Computed values

When triclinic Ca<sub>3</sub>Al<sub>3</sub>N<sub>5</sub> (P-1) is calculated with r2SCAN meta-GGA, the electron density of states mass is 0.39 m_e, the effective density of conduction states at 300 K is 6.1e+18 per cm³, the distance to the next conduction band is 0.76 eV, the hole mass is 2.5 m_e, the hole density of states mass is 4.1 m_e and the effective density of valence states at 300 K is 2.1e+20 per cm³.
When rhombohedral AuInGa<sub>2</sub> (R3m) is calculated with r2SCAN meta-GGA, the resistivity times mean free path along worst axis is 10.6 ×10⁻¹⁶ Ω m².
We ran r2SCAN meta-GGA on famatinite-type Cu<sub>3</sub>AsSe<sub>4</sub> and found that its field gradient Vzz (As) is 0.55 ×10²¹ V/m², its field gradient's asymmetry (As) is 0.00, its quadrupole coupling size (As) is 4.14 MHz, its highest NQR line (As) is 2.07 MHz, its field gradient Vzz (Se) is 39.4 ×10²¹ V/m² and its field gradient's asymmetry (Se) is 0.09.
We ran r2SCAN meta-GGA on the 193Ir Mössbauer spectrum of Ca2IrAu (P4/mmm) and found that its isomer shift against Ir metal (Ir) is 1.19 mm/s.
When CsNiP3O9 (R3) is calculated with r2SCAN+U, the electron density of states mass is 16 m_e, the effective density of conduction states at 300 K is 1.6e+21 per cm³, the distance to the next conduction band of its spin is 0.00 eV, the hole mass is 17 m_e, the hole density of states mass is 15 m_e and the effective density of valence states at 300 K is 1.4e+21 per cm³.
We ran r2SCAN meta-GGA on YMnNiGe2 (I-4m2) and found that its bulk modulus is 111 GPa.
When tetragonal Ti<sub>6</sub>Sn<sub>2</sub>O (I4/mmm) is calculated with r2SCAN meta-GGA, the resistivity times mean free path along worst axis is 47.6 ×10⁻¹⁶ Ω m².
When HfGe (Cmcm) is calculated with r2SCAN meta-GGA, the absorption of a small sphere in water (400 to 700 nm) is 14 μm²/μm³ and the absorption of a small sphere in water (700 to 1350 nm) is 5.3 μm²/μm³.